amorphous In-Ga mixed oxide with a molar In-to-Ga ratio of 1:2, In atom (bonded to 5 O at 2.06 to 2.24 Å), defect-free, quenched sample 2 | HSE06 on r2SCAN geometries (remark: such values missed their lab check, which had only other elements; a learned potential made the glass) | quadrupole coupling C_Q of ¹¹⁵In: 122 MHz
a-Si3N4 with coverages of 4.3 nm⁻² for F and 4.3 nm⁻² for NH, etch step (*N)2SiF2 + FNO(g) → (*N)SiF3 + *N(NO) (FNO breaking the Si-N back bond; once the site has reacted with 1 HF), at the Si that starts bonded to F at 1.58, F at 1.58, N at 1.72 and N at 1.74 Å, whose 1.72 Å bond breaks, 1.16 nm² cell | transition-state theory on HSE06-D3(BJ)//r2SCAN+rVV10 (remark: r2SCAN+rVV10 missed its lab check on barriers; a lower path may exist; its edge-sharing tetrahedra may be unusually reactive; one patch of a glass that a learned potential made; one site of one small amorphous model; the surface is metastable, as it has a lower form) | log10 of the rate of crossing the barrier in s⁻¹ (from the gas at 1 Torr, per free site, 25 °C): -9.1 | log10 of the rate of crossing the barrier in s⁻¹ (from the gas at 1 Torr, per free site, 250 °C): -4.7 | log10 of the rate of crossing the barrier in s⁻¹ (from the gas at 1 Torr, per free site, 600 °C): -2.1 | log10 of the rate constant of crossing the barrier in s⁻¹ (from the adsorbed state, 25 °C): -4.0 | log10 of the rate constant of crossing the barrier in s⁻¹ (from the adsorbed state, 250 °C): 2.6 | log10 of the rate constant of crossing the barrier in s⁻¹ (from the adsorbed state, 600 °C): 6.0
α-quartz SiO2 [P3221], interstitial O, charge +1, spin 1/2, about C1 symmetry, nucleus: O with 1 O at 1.31 Å and 1 Si at 1.78 Å, with the most spin | hybrid DFT (HSE06) | isotropic ¹⁷O hyperfine coupling a: -41.3 MHz | axial ¹⁷O hyperfine coupling b (A∥ = a + 2b): -85.8 MHz | quadrupole coupling eQVzz/h of ¹⁷O: -13.6 MHz | field-gradient asymmetry η: 0.74 | net spin on the atom (in its Voronoi cell): 0.475 electrons | net s spin on the atom (in its PAW sphere): 0.008 electrons
Ni-doped tetragonal (P42/nmc) HfO2 with Ni on 6.25% of cation sites and compensating vacancies on 3.12% of O sites, stress-free, one quasi-random Hf30Ni2O62 cell | DFT-PBEsol (remark: not checked against measurements; the tetragonal cell is distorted, and is tetragonal only on average) | shortest edge of the pseudocubic cell: 5.048 Å | middle edge of the pseudocubic cell: 5.057 Å | longest edge of the pseudocubic cell: 5.128 Å
surface decomposition of CH3C(CH)CH2* to CH3C(C)CH2* + H* on the Al termination of Al3Ta(110) | optB88-vdW//rev-vdW-DF2 (remark: the same calculation in rev-vdW-DF2 missed its lab check) | activation barrier from the adsorbed reactant: 0.88 eV
Mo2N [I41/amd], dissolved Au, rich limits set by the pure elements or spontaneous vacancies, ignoring other compounds | optB86b-vdW on r2SCAN geometries (remark: the same calculation in r2SCAN missed its lab check; the host's order may not be its lowest; the perfect host can distort, which makes this less sure; may not be converged with the cell's size; this route is in doubt) | equilibrium activation energy of diffusion by Mo vacancies, from its most stable site (Mo-rich): 2.71 eV | equilibrium activation energy of diffusion by Mo vacancies, from its most stable site (N-rich): 2.46 eV
amorphous SiBCN with 8% H (modelled as Si28B24N54C8H10), reaction B-N + NH3 → B-NH2 + H-N of one molecule with one B-N bond, at one 1.44 Å bond picked as typical, with the attacked B bonded to 2 N and 1 C, and the leaving N to 2 B and 1 Si at angles of 98° and 129° to the bond | r2SCAN+rVV10 (remark: the glass is a bond-switching model; this glass's gap and easiest reactions may be those of defects) | zero-point correction to the energy of the molecule beside the bond before it reacts (relative to the free gas and the empty glass): 0.17 eV
amorphous In-Ga-Zn oxide (In:Ga:Zn = 1:3:2), O atom (bonded to 2 Ga and 1 Zn at 1.84 to 1.92 Å) (the lower in coupling of 2 such), defect-free, quenched sample 5 | HSE06 on r2SCAN geometries (remark: such values missed their lab check; a learned potential made the glass) | quadrupole coupling C_Q of ¹⁷O: 5.00 MHz